Computed values

scalar-relativistic r2SCAN predicts that an isolated pair of neutral Os and Bi atoms (lowest electronic state found, the interaction energy over the bare nuclei's repulsion) (remark: not checked against measurements; lacks spin-orbit coupling, which matters here) has a φ(r = 1.2 Å) of 0.00208, a φ(r = 1.3 Å) of 0.00147, a φ(r = 1.4 Å) of 0.00103, a φ(r = 1.5 Å) of 0.000714, a φ(r = 1.6 Å) of 0.000487 and a φ(r = 1.8 Å) of 0.000181.